Within optB86b-vdW, a bilayer of GaSe-type Ga2SSe (S-Ga-Ga-Se from the bottom) in AbbA CbbC stacking (stacking listed bottom to top, anions in uppercase) (remark: not checked against measurements; sensitive to the choice of valence shells) is found to have an energy vs. the AbbA BaaB stacking of -1.51 meV per unit cell and an interlayer spacing d (between the facing atomic planes) of 3.153 Å. Within HSE06-D3(BJ) on r²SCAN+rVV10 geometries, a bilayer of GaSe-type GaInSe2 (Se-Ga-In-Se from the bottom) in AbbA CbbC stacking (stacking listed bottom to top, anions in uppercase) (remark: not checked against measurements; sensitive to the layer spacing, which this method didn't relax) is found to have an energy vs. the AbbA BaaB stacking of -5.72 meV per unit cell. a bilayer of GaSe-type In2SSe (Se-In-In-S from the bottom) on GaSe-type In2SSe (S-In-In-Se from the bottom) with its upper layer shifted 1/6 of the cell's long diagonal from AbbA AccA stacking (sites lettered from the bottom, anions in capitals, AbbA BaaB is at 1/3) was studied in r²SCAN+rVV10 (remark: not checked against measurements), where its energy vs. the AbbA BaaB stacking equals 49.21 meV per unit cell and its interlayer spacing d (between the facing atomic planes) equals 3.553 Å.